TaWCr2C4 (C2/m), on the lattice of TaWV2C4 by DFT-PBEsol => net magnetic moment μ 0.36 μB/atom
Sc2P2Se3Te3 (Pm), at 4 GPa by SevenNet-l3i5 (machine-learned potential) (remark: doubtful: it relaxed to a cell whose proportions differ from the given one's by over 8%) => volume per atom 23.4 A^3/atom
tantalum boride Ta3B2 (P4/mbm) by PET-OMat-S (machine-learned potential) => enthalpy of formation -0.67 eV per atom
NaGeP (R3m) by DFT-PBEsol => directionally averaged hole effective mass (harmonic mean) 0.439 m0, G_VRH 27.53 GPa, VRH Young's modulus 67.96 GPa, elastic tensor component C11 110.5 GPa, elastic tensor component C12 23.27 GPa
CoGeO3 (Cmcm) by PBEsol+DMFT (remark: not the ground state) => largest screened d-shell local moment in the paramagnetic phase 2.910 Bohr magnetons, largest unscreened (instantaneous) d-shell local moment 2.927 Bohr magnetons
BaRhIrSn2 (I-4m2), -1.2% biaxial strain in the (100) plane by DFT-PBEsol => volume per atom 23.0 A^3/atom
rhodium titanium germanide Rh10TiGe5 (Pm) by DFT (r2SCAN) => average Ti-site bond length (6 nearest neighbors) 2.631 Å
barium strontium cobalt oxide BaSrCo4O8 (P-3), -1.5% uniaxial strain along [0001] by MACE-MPA-0 (machine-learned potential) => volume per atom 14.7 A^3/atom
RuPtAl2 (Cmcm) by DFT-PBEsol => volume per atom 13.5 A^3/atom
Au7Ni (I4/mmm) by BEEF-vdW => electronic density of states near the Fermi level (within about 0.2 eV) 0.436 states/eV per atom
SnHf2S4Se2 (P3m1), +1.5% biaxial strain in the (0001) plane, other dimensions held by r²SCAN+D3(BJ) => average nearest-neighbor distance 2.592 Å, minimum first-shell distance around Se 2.675 Å, longest Se–X distance (X = first-shell neighbor) 2.683 Å
CuBaSbTe3 (P21/m) by MACE-MPA-0 (machine-learned potential) => volume per atom 33.9 A^3/atom
Hg4Se3S (Cm) by HSE12 (remark: doubtful: the cells may differ in a second way, such as a distortion that only some of them made, so their differences needn't come from the stated change) => reflectance at 589 nm 24.00 %
Ti6RuTeSe (P-62m) by hybrid DFT (HSE06) (remark: doubtful: it includes the strain energy of another functional's geometry) => relative energy vs. P-6 ordering 1.177 meV atom⁻¹
titanium gallium carbide Ti2GaC (R3m), -1% uniaxial strain along [1-100] by HISS+SOC => electronic density of states near the Fermi level (within about 0.2 eV) 0.215 states/eV per atom, avg. Fermi velocity vF 6.226 10⁵ m/s
sodium gallium phosphide NaGaP (C2/m) by hybrid DFT (HSE06) => calculated Eg^dir 1.496 eV
KLaSn2O6 (P4/mmm), -1.2% uniaxial strain along [100] by vdW-DF-cx (remark: doubtful) => directionally averaged hole effective mass (harmonic mean) 2.333 m0
magnesium cerium platinum phosphide MgCePt2P2 (P-3m1) by DFT-PBEsol => volume per atom 17.6 A^3/atom
Ba2SrCu3As3 (R32), +1% uniaxial strain along [11-20], other dimensions held by hybrid DFT (HSE06) (remark: doubtful) => calculated VBM–CBM gap 0.37 eV
Ni2CuAl (P2/m) by DFT (r2SCAN) => volume per atom 11.4 A^3/atom
intermetallic Pd3Cu7 (C2/m), +2.4% uniaxial strain along [001] by hybrid DFT (HSE06) => volume per atom 13.1 A^3/atom
TiPtSe4 (P-3m1) by r²SCAN+D3(BJ) => enthalpy of formation -0.86 eV per atom
lanthanum nitride LaN2 (Fm-3m) by MACE-MPA-0 (machine-learned potential) => volume per atom 16.6 A^3/atom
intermetallic Ni2AgCu3Al2 (R3m) by DFT (r2SCAN) => volume per atom 12.4 A^3/atom